Compound & Symmetry & Case & Theory & Remark & Result \\
\hline
hexagonal AlCrTaC & P$\bar{6}$m2 & (11$\bar{2}$0) face, t$_{film}$ = 7.4 Å & r2SCAN+rVV10 & - & work function 4.00 eV \\
monoclinic SnSi$_2$Ge$_3$ & C2/m & (1 0 0) face, 17.2 Å thick hydrogen-passivated film & HSEsol & - & calculated band gap 1.09 eV \\
Heusler GaMnCo$_2$ & Fm$\bar{3}$m & Ir on the Ga site, 1 out of 8 & PBEsol+DMFT & - & largest lasting moment of a d shell in the paramagnet 3.342 μB; largest instantaneous moment of a d shell 3.549 μB \\
cubic IrPdV$_{14}$ & Pm$\bar{3}$m & - & PBEsol & - & formation energy -0.18 eV/atom \\
SrAgBi & P63mc & (11-20) surface, 7.3 Å film & PBEsol & - & ionization potential 3.85 eV \\
monoclinic Sn$_5$Ge$_6$C & Cm & neutral Sn-on-Ge antisite (site 5 of 6), 36-atom host supercell, chemical potentials taken from the elemental phases & MACE-MPA-0 (machine-learned potential) & - & formation energy 0.10 eV \\
tetragonal Ga$_2$Ti$_2$Y & I4/mmm & (1 0 0) face, t$_{film}$ = 6.0 Å & PBEsol & - & magnetic moment 0.49 μB/atom \\
Hf2S3Se & P-3m1 & sheet, 2 layers & HSE06+D3 & - & calculated smallest direct gap 1.619 eV \\
orthorhombic Ga$_2$STe$_2$ & Imm2 & - & HSEsol+SOC & - & calculated smallest direct gap 2.098 eV \\
tetragonal CuNa$_5$N$_2$ & I4/mmm & - & vdW-DF-cx & doubtful: it includes the strain energy of another functional's geometry & formation energy 0.05 eV/atom \\
rhombohedral Ag$_2$Ba$_3$ & R$\bar{3}$ & Au on the Ag site, 1 out of 12 & PBEsol & - & density of states within about 0.4 eV of the Fermi level 0.968 states/eV per atom \\
monoclinic Ge$_2$SnF$_8$ & C2/m & atomically thin sheet, 1-layer & rVV10 & - & electron effective mass 0.73 m_e \\